Computed values

1. PbCdTe2 (R-3m), aluminum-on-cadmium substitution, 25% Al: DFT (LDA) electronic DOS in a window of about ±0.4 eV centered on the Fermi energy 0.216 states/eV per atom
2. ordered PtS0.5Se1.5 (Pm), neutral selenium vacancy (site 3 of 3), 24-atom cell: vdW-DF-C09 (remark: doubtful: the average over energy may be far from the value at the Fermi level itself, and can even change the other way) electronic DOS in a window of about ±0.4 eV centered on the Fermi energy 0.307 states/eV per atom
3. ordered Si0.5Sn0.5 (R3m): DFT-PBE electronic DOS in a window of about ±0.4 eV centered on the Fermi energy 0.119 states/eV per atom
4. L12 Ag3In, neutral indium vacancy, 32-atom cell: DFT (LDA) (remark: doubtful: the k-mesh, or the interpolation on it, may be too coarse) electronic DOS in a window of about ±0.4 eV centered on the Fermi energy 0.282 states/eV per atom
5. ordered Hf0.125Zr0.875N (I4/mmm): WC electronic DOS in a window of about ±0.4 eV centered on the Fermi energy 0.322 states/eV per atom
6. MoTi (Pm-3m): DFT-PBE electronic DOS in a window of about ±0.4 eV centered on the Fermi energy 1.436 states/eV per atom
7. TaMo3S8 (P-6m2), neutral hydrogen in an interstitial position, 36-atom cell: PBE+D3(BJ) electronic DOS in a window of about ±0.4 eV centered on the Fermi energy 0.290 states/eV per atom
8. ordered Sn0.5Ge0.5 (F-43m), bismuth-on-tin substitution, 1 in 16: AM05 electronic DOS in a window of about ±0.4 eV centered on the Fermi energy 0.124 states/eV per atom
9. Rb2IrF6 (P-3m1), neutral fluorine interstitial, 27-atom cell: DFT (r2SCAN) (remark: doubtful) electronic DOS in a window of about ±0.4 eV centered on the Fermi energy 0.142 states/eV per atom, spin polarization near the Fermi level -84.66 %
10. TaVN2 (P3m1): DFT (r2SCAN) electronic DOS in a window of about ±0.4 eV centered on the Fermi energy 0.432 states/eV per atom
11. AgTeSe2 (I4/mmm): DFT-PBE electronic DOS in a window of about ±0.4 eV centered on the Fermi energy 0.464 states/eV per atom, highest Gamma-point phonon wavenumber of the calculated cell 151.4 1/cm
12. Ti8Al4CN3 (P-3m1), gallium-on-aluminum substitution (site 1 of 2), 8.33% Ga: DFT (r2SCAN) electronic DOS in a window of about ±0.4 eV centered on the Fermi energy 0.419 states/eV per atom
13. Sc3RuIr2P3 (Amm2), As substituting for P (next to 4 Ir, 2 Ru and 3 Sc), 16.7% As: vdW-DF-C09 electronic DOS in a window of about ±0.4 eV centered on the Fermi energy 0.452 states/eV per atom
14. NbW3Te2S2Se4, sheet: DFT-PBEsol electronic DOS in a window of about ±0.4 eV centered on the Fermi energy 0.580 states/eV per atom, mixing energy relative to isostructural NbW3S4Se4 and NbW3Te4Se4 sheets 9.192 meV atom⁻¹
15. LaNiSi (I41md), neutral nickel interstitial, 30-atom cell: DFT (LDA) electronic DOS in a window of about ±0.4 eV centered on the Fermi energy 0.686 states/eV per atom
16. TaWTe4 (P-6m2): SCAN electronic DOS in a window of about ±0.4 eV centered on the Fermi energy 0.430 states/eV per atom
17. Zr3Ag3Sn2 (P4mm): DFT (LDA) electronic DOS in a window of about ±0.4 eV centered on the Fermi energy 0.463 states/eV per atom
18. NbWTe4 (P-6m2): DFT (LDA) (remark: doubtful: the average over energy may be far from the value at the Fermi level itself, and can even change the other way) electronic DOS in a window of about ±0.4 eV centered on the Fermi energy 0.477 states/eV per atom
19. fluorite-type Al2Cu: DFT-PBE electronic DOS in a window of about ±0.4 eV centered on the Fermi energy 0.276 states/eV per atom
20. MnFe3Ni12 (P4/mmm), cobalt-on-nickel substitution (site 2 of 5), 4.17% Co: optB88-vdW electronic DOS in a window of about ±0.4 eV centered on the Fermi energy 0.931 states/eV per atom, spin polarization near the Fermi level -37.09 %, net spin magnetic moment per cell 38.04 μB, largest atomic spin magnetic moment 3.090 μB
21. VNb2CN2 (P-6m2), bismuth-on-vanadium substitution, 1 in 4: SCAN electronic DOS in a window of about ±0.4 eV centered on the Fermi energy 0.455 states/eV per atom
22. AgCuAs2S2 (Pmn21), neutral Cu-on-Ag antisite, 24-atom cell: DFT-PBE electronic DOS in a window of about ±0.4 eV centered on the Fermi energy 0.097 states/eV per atom
23. TaNbAsP (Imm2), titanium-on-niobium substitution, 11.1% Ti: optB88-vdW electronic DOS in a window of about ±0.4 eV centered on the Fermi energy 0.260 states/eV per atom
24. Si7C (Amm2), neutral oxygen in an interstitial position, 32-atom cell: GFN1-xTB (tight binding) electronic DOS in a window of about ±0.4 eV centered on the Fermi energy 0.165 states/eV per atom
25. IrCoAl2 (P4/mmm): DFT (LDA) electronic DOS in a window of about ±0.4 eV centered on the Fermi energy 0.349 states/eV per atom, largest atomic spin magnetic moment 0.001 μB
26. Co3NiSi8 (I4/mmm): DFT-PBE electronic DOS in a window of about ±0.4 eV centered on the Fermi energy 0.259 states/eV per atom
27. HfTiSn2S5Se3 (Pm): r2SCAN+rVV10 electronic DOS in a window of about ±0.4 eV centered on the Fermi energy 0.174 states/eV per atom
28. NiCuAl3 (P-3m1), lithium-on-copper substitution, 1 in 6: DFT-PBEsol electronic DOS in a window of about ±0.4 eV centered on the Fermi energy 0.207 states/eV per atom
29. ordered NbAs0.5P0.5 (Imm2): DFT-PBE (remark: doubtful: the average over energy may be far from the value at the Fermi level itself, and can even change the other way) electronic DOS in a window of about ±0.4 eV centered on the Fermi energy 0.293 states/eV per atom
30. TiMoS4 (P-6m2): rev-vdW-DF2 (remark: doubtful) electronic DOS in a window of about ±0.4 eV centered on the Fermi energy 0.221 states/eV per atom
31. NiAl2 (I4/mmm), neutral nickel vacancy, 27-atom cell: DFT (LDA) electronic DOS in a window of about ±0.4 eV centered on the Fermi energy 0.286 states/eV per atom
32. rock-salt titanium nitride: PW91 electronic DOS in a window of about ±0.4 eV centered on the Fermi energy 0.411 states/eV per atom